Simulation summary

Within harmonic transition-state theory on RPBE//rev-vdW-DF2, C6H6* + O* → cyclo[CCHCHCHCHCH]* + OH* on the Mo(321) surface is found to have a common logarithm of the rate constant of the forward reaction in s⁻¹ per site, at 200 °C and unit coverages of 1.5, a common logarithm of the rate constant of the forward reaction in s⁻¹ per site, at 300 °C and unit coverages of 3.6, a common logarithm of the rate constant of the forward reaction in s⁻¹ per site, at 400 °C and unit coverages of 5.0 and a log10 of the reverse reaction rate per site in s⁻¹ at unit coverages and 300 °C of 8.7. Within harmonic transition-state theory on rev-vdW-DF2, the reaction Rh(acac)(cod)* → Rh(CH3C(O)CHC(CH2)O)(cod)* + H* on Rh(111) precovered with 10.2 Si per nm² (1.57 nm² cell, acac: acetylacetonate, cod: 1,5-cyclooctadiene) (remark: this method missed its lab check on clean surfaces' barriers; a bond is so stretched that an adsorbate may be little more than its pieces; an adsorbed state may be short-lived; the barrier may be far too high, as the path may not begin at the reactant's lowest pose; only an estimate, as no saddle converged; may be too fast, as any rise to the separated fragments isn't counted) is found to have a log10 kf(200 °C) in s⁻¹ of -0.9, a log10 kf(300 °C) in s⁻¹ of 1.4 and a log10 kf(400 °C) in s⁻¹ of 3.0. Within harmonic transition-state theory on r²SCAN+rVV10//rev-vdW-DF2, CH3C(CH)(CH3)NH2* → CH3C(C)(CH3)NH2* + H* on Ir(111) (remark: the same calculation in rev-vdW-DF2 missed its lab check on barriers) is found to have a log10 kf(200 °C) in s⁻¹ of 9.9, a log10 kf(300 °C) in s⁻¹ of 10.5, a log10 kf(400 °C) in s⁻¹ of 10.9 and a log10 of the reverse reaction rate per site in s⁻¹ at unit coverages and 300 °C of 7.2. Within harmonic transition-state theory on r²SCAN+rVV10//rev-vdW-DF2, decomposition of adsorbed Ru(C2H5)(CO) to adsorbed Ru(CO) and adsorbed C2H5 on the Ru(10-15) surface (remark: the same calculation in rev-vdW-DF2 missed its lab check on barriers) is found to have a log10 kf(200 °C) in s⁻¹ of 8.6, a log10 kf(300 °C) in s⁻¹ of 9.3, a log10 kf(400 °C) in s⁻¹ of 9.8 and a log10 of the reverse reaction rate per site in s⁻¹ at unit coverages and 300 °C of 8.1.